Calculated properties

AgNCO in Cmcm, Ag_i⁰ center, 32-atom supercell, referenced to the pure elements / LDA (remark: doubtful: it includes the strain energy of another functional's geometry) / defect formation enthalpy ΔHf 1.42 eV
HfZrCGe in P-6m2, neutral Zr-on-Hf antisite, 32-atom cell, from the pure elements / GGA-PBEsol / defect formation enthalpy ΔHf -0.02 eV
Ba6Bi3O2 (barium bismuth oxide) in I4/mmm, O_i⁰ center, 33-atom supercell, referenced to the pure elements / HSE (remark: doubtful: it includes the strain energy of another functional's geometry) / defect formation enthalpy ΔHf -1.83 eV
Sn3S4Se2, Se_Sn⁰ center (next to 5 S and 1 Se) in a sheet, 27-atom supercell, referenced to the pure elements / GGA-PBEsol / defect formation enthalpy ΔHf 1.94 eV
NaSr2Ta3O9 (sodium strontium tantalum oxide) in P-3m1, V_Ta⁰ center (site 2 of 2), 30-atom supercell, referenced to the pure elements / r²SCAN / defect formation enthalpy ΔHf 5.46 eV
HfTi5C3 (hafnium titanium carbide) in C2/m, V_C⁰ center (site 1 of 4), 36-atom supercell, referenced to the pure elements / HSE (remark: doubtful: it includes the strain energy of another functional's geometry) / defect formation enthalpy ΔHf 2.47 eV
CaMg5Se6 (calcium magnesium selenide) in C2/m, V_Se⁰ center (site 1 of 2), 36-atom supercell, referenced to the pure elements / SG4 (remark: doubtful: it includes the strain energy of another functional's geometry) / defect formation enthalpy ΔHf 3.96 eV
HfZrSn2S8 (hafnium zirconium tin sulfide) in P2/m, V_Sn⁰ center (site 2 of 2), 24-atom supercell, referenced to the pure elements / vdW-DF-C09 (remark: doubtful: it includes the strain energy of another functional's geometry) / defect formation enthalpy ΔHf 4.50 eV
intermetallic RuPt2NiAl4 in I4/mmm, Ru_Al⁰ center, 32-atom supercell, referenced to the pure elements / SOGGA (remark: doubtful: it includes the strain energy of another functional's geometry) / defect formation enthalpy ΔHf 2.35 eV
Ba3NiSb2O9 in P-3m1, V_O⁰ center (next to 1 Ni and 1 Sb), 30-atom supercell, referenced to the pure elements / GGA-PBEsol / defect formation enthalpy ΔHf 2.73 eV
AgS2 (silver sulfide) in P2/c, V_S⁰ center (site 1 of 2), supercell size: 24 atoms, chemical potential limit: Ag-rich / PET-OMAD-S (machine-learned potential) / defect formation enthalpy ΔHf 1.08 eV
Ba4SiGe in R-3m, V_Ba⁰ center (next to 3 Ge and 1 Si), 24-atom supercell, referenced to the pure elements / PET-OMat-S (machine-learned potential) / defect formation enthalpy ΔHf 1.53 eV
intermetallic Zr2VCo3 in R-3m, neutral vanadium-on-Zr antisite defect, 24-atom supercell, referenced to the pure elements / GGA-PBEsol / defect formation enthalpy ΔHf 0.86 eV
Ga3Al2P2Sb3 in R3m, Ga_Al⁰ center (next to 3 P and 1 Sb), 30-atom supercell, referenced to the pure elements / LDA / defect formation enthalpy ΔHf 0.38 eV
Ni3Bi2Se2 in I213, neutral Ni-on-Se antisite, 28-atom cell, from the pure elements / LDA (remark: doubtful: it includes the strain energy of another functional's geometry) / defect formation enthalpy ΔHf 2.75 eV
intermetallic CsKZnSn in Amm2, V_Cs⁰ center, 32-atom supercell, referenced to the pure elements / LDA (remark: doubtful: it includes the strain energy of another functional's geometry) / defect formation enthalpy ΔHf 1.35 eV
SrCu3Ge2 in P63/mmc, neutral Cu vacancy (7-fold site), 36-atom cell, from the pure elements / SevenNet-l3i5 (machine-learned potential) / defect formation enthalpy ΔHf 0.34 eV
ZrMoS2Te2 in P3m1, V_Zr⁰ center, 24-atom supercell, referenced to the pure elements / r²SCAN (remark: doubtful: it includes the strain energy of another functional's geometry) / defect formation enthalpy ΔHf 3.94 eV
intermetallic Mg13Co in C2/m, V_Mg⁰ center (site 1 of 5), supercell size: 28 atoms, chemical potential limit: Mg-rich / PET-OMat-S (machine-learned potential) / defect formation enthalpy ΔHf 0.61 eV
In4Ga3AlSb8 (indium gallium aluminum antimonide) in Cm, In_Ga⁰ center (site 3 of 3), 32-atom supercell, referenced to the pure elements / SevenNet-0 (machine-learned potential) / defect formation enthalpy ΔHf 0.04 eV
Mg3Y3IrPt2 in P31m, neutral N interstitial, 27-atom cell, from the pure elements / HSE (remark: doubtful: it includes the strain energy of another functional's geometry) / defect formation enthalpy ΔHf -1.08 eV
Sc3In3Ga2N8 (scandium indium gallium nitride) in P2/m, V_In⁰ center (site 2 of 2), 32-atom supercell, referenced to the pure elements / r²SCAN / defect formation enthalpy ΔHf 4.02 eV
HfZn8 in I4/mmm, neutral H interstitial, 27-atom cell, Hf-rich / r2SCAN+SOC (remark: doubtful: it includes the strain energy of another functional's geometry) / defect formation enthalpy ΔHf 0.27 eV
Cd6S5Se in R3, neutral S interstitial, 24-atom cell, from the pure elements / rev-vdW-DF2 (remark: doubtful: it includes the strain energy of another functional's geometry) / defect formation enthalpy ΔHf 1.30 eV
Ta3Mo in Immm, neutral Ta vacancy (site 2 of 2), 36-atom cell, Ta-rich / MACE-MPA-0 (machine-learned potential) / defect formation enthalpy ΔHf 3.17 eV
CuCr5Se8 (copper chromium selenide) in I-4m2, V_Cr⁰ center (6-fold site), 28-atom supercell, referenced to the pure elements / HSE (remark: doubtful: it includes the strain energy of another functional's geometry) / defect formation enthalpy ΔHf 4.26 eV
Al5As4Sb in Imm2, Li_i⁰ center, 30-atom supercell, referenced to the pure elements / HSE / defect formation enthalpy ΔHf 0.56 eV
Ge3Si3N8 in Cc, neutral Ge vacancy (site 1 of 3), 28-atom cell, from the pure elements / GGA-PBEsol / defect formation enthalpy ΔHf 7.46 eV
In7N2PAs4 in Imm2, neutral P-on-In antisite (site 5 of 7), 28-atom cell, from the pure elements / MS1 (remark: doubtful: it includes the strain energy of another functional's geometry) / defect formation enthalpy ΔHf 0.37 eV
Ga5Al3N4P4 in R3m, Ga_Al⁰ center (next to 3 N and 1 P), 48-atom supercell, referenced to the pure elements / TM (remark: doubtful: it includes the strain energy of another functional's geometry) / defect formation enthalpy ΔHf 0.97 eV
VSnS4 (vanadium tin sulfide) in P21/c, S_V⁰ center, 24-atom supercell, referenced to the pure elements / GGA-PBEsol / defect formation enthalpy ΔHf 3.34 eV
CdZn5S5Se in Cm, Se_S⁰ center (site 3 of 5), 36-atom supercell, referenced to the pure elements / WC (remark: doubtful: it includes the strain energy of another functional's geometry) / defect formation enthalpy ΔHf 0.42 eV